Calculated properties

Q: What does r2SCAN+SOC give for conduction-band electrons in Cu2GaAlTe4 (I-42m, tetragonal) (remark: The undoped crystal's own electrons and holes change the coefficient by 10 μV/K or more up to 10¹⁸ per cm³ at 600 K and up to 10¹⁹ at 900 K, and the second set's often at heavier doping and lower temperature too. Those values hang on the gap, and on giving electrons and holes the same relaxation time. r2SCAN usually makes a gap too narrow. HSE06 gives these bands a gap of 0.88 eV)?
A: The thermopower S with 1e+18 carriers/cm³ at 900 K is -144 μV/K, the thermopower S with 1e+19 carriers/cm³ at 900 K is -266 μV/K, the thermopower S with 1e+20 carriers/cm³ at 900 K is -162 μV/K and the thermopower S with 1e+21 carriers/cm³ at 900 K is -75 μV/K.

Q: What does r2SCAN+SOC give for conduction-band electrons in CuGeIrS4 (Imma, orthorhombic) (remark: The undoped crystal's own electrons and holes change the coefficient by 10 μV/K or more up to 10¹⁸ per cm³ at 900 K, and the second set's often at heavier doping and lower temperature too. Those values hang on the gap, and on giving electrons and holes the same relaxation time. r2SCAN usually makes a gap too narrow. HSE06 gives these bands a gap of 1.37 eV)?
A: The thermopower S with 1e+18 carriers/cm³ at 900 K is -340 μV/K, the thermopower S with 1e+19 carriers/cm³ at 900 K is -382 μV/K, the thermopower S with 1e+20 carriers/cm³ at 900 K is -210 μV/K and the thermopower S with 1e+21 carriers/cm³ at 900 K is -82 μV/K.